Q: What does r²SCAN+rVV10 give for KC8Br [No. 65]?
A: The magnetic moment is 0.0 Bohr magnetons per atom.

Q: What does r²SCAN+rVV10 give for Li2TcBr6 [No. 149]?
A: The magnetic moment is 0.0 Bohr magnetons per atom.

Q: What does r2SCAN meta-GGA give for RbLi4GaO4 [No. 20]?
A: The formation energy from the elements is -2.0 eV atom⁻¹.

Q: What does r2SCAN meta-GGA give for KNa2P [No. 225]?
A: The magnetic moment is 0.0 Bohr magnetons per atom.